DFT results

Within HISS, Ti<sub>2</sub>Sn [P6<sub>3</sub>/mmc, no. 194] is found to have an electronic DOS in a window of about ±0.4 eV centered on the Fermi energy of 0.379 states/eV per atom.
V<sub>2</sub>CoNi<sub>3</sub> [C2, no. 5] was studied in DFT-PBEsol, where its electronic DOS in a window of about ±0.4 eV centered on the Fermi energy equals 1.075 states/eV per atom and its formation energy referenced to the Immm phases of VNi<sub>2</sub> and VCo<sub>2</sub> equals 6.809 meV atom⁻¹.
Zr<sub>6</sub>CoIn<sub>2</sub> [P-62m, no. 189] was studied in OFR2, where its electronic DOS in a window of about ±0.4 eV centered on the Fermi energy equals 1.142 states/eV per atom.
Within DFT-r2SCAN, CuAl<sub>2</sub>Se<sub>4</sub> [I-42m, no. 121] is found to have an electronic DOS in a window of about ±0.4 eV centered on the Fermi energy of 0.510 states/eV per atom.
Within DFT-HSE06, a Ga atom occupying a Sn lattice site (Ga<sub>Sn</sub>) (site 2 of 2) in MgSn<sub>3</sub> [I4/mmm, no. 139] (1 in 24) is found to have an electronic DOS in a window of about ±0.4 eV centered on the Fermi energy of 0.438 states/eV per atom.
Within DFT-PBEsol, neutral interstitial Te (Te<sub>i</sub>) in BaMo<sub>6</sub>Te<sub>8</sub> [R-3, no. 148] (30-atom cell) (remark: doubtful: the average over energy may be far from the value at the Fermi level itself, and can even change the other way) is found to have an electronic DOS in a window of about ±0.4 eV centered on the Fermi energy of 0.331 states/eV per atom.
Sr2Ca2Au [C2/m] was studied in r2SCAN-L, where its electronic DOS in a window of about ±0.4 eV centered on the Fermi energy equals 1.070 states/eV per atom.
Within MVS, Pt substituting for Pd (site 1 of 3) in Pd4NiCuSn2 [Pmmm] (6.25% Pt) is found to have an electronic DOS in a window of about ±0.4 eV centered on the Fermi energy of 0.372 states/eV per atom.
Within DFT (LDA), a neutral vanadium-site vacancy (v<sub>V</sub>) in V<sub>2</sub>MoRu [P4/mmm, no. 123] (32-atom cell) is found to have an electronic DOS in a window of about ±0.4 eV centered on the Fermi energy of 0.721 states/eV per atom.
SrLaRu<sub>2</sub>Si<sub>2</sub> [P4mm, no. 99] was studied in DFT-PBEsol, where its electronic DOS in a window of about ±0.4 eV centered on the Fermi energy equals 0.635 states/eV per atom.
Au<sub>2</sub>CuSn<sub>3</sub> [Cmcm, no. 63] was studied in r2SCAN+SOC, where its electronic DOS in a window of about ±0.4 eV centered on the Fermi energy equals 0.354 states/eV per atom.
Within MS1, ordered Hf<sub>0.2</sub>Zr<sub>0.8</sub>Se<sub>1.4</sub>Te<sub>0.6</sub> [P3m1, no. 156] is found to have an electronic DOS in a window of about ±0.4 eV centered on the Fermi energy of 0.205 states/eV per atom.
Sr substituting for Y in LaYAgZn [P4mm] (1 in 8) was studied in DFT-HSE06, where its electronic DOS in a window of about ±0.4 eV centered on the Fermi energy equals 0.700 states/eV per atom.
Within DFT-r2SCAN, a neutral Pd-site vacancy (V<sub>Pd</sub>) in MgPd<sub>2</sub>Au<sub>5</sub> [Pbam, no. 55] (32-atom cell) is found to have an electronic DOS in a window of about ±0.4 eV centered on the Fermi energy of 0.276 states/eV per atom.
VCo2NiSi5 [P3m1] was studied in DFT-r2SCAN, where its electronic DOS in a window of about ±0.4 eV centered on the Fermi energy equals 0.264 states/eV per atom.
Within rev-vdW-DF2, a Re atom occupying a vanadium lattice site (Re<sub>V</sub>) in A15 V<sub>3</sub>Ge [Pm-3n, no. 223] (1 in 24) is found to have an electronic DOS in a window of about ±0.4 eV centered on the Fermi energy of 1.198 states/eV per atom.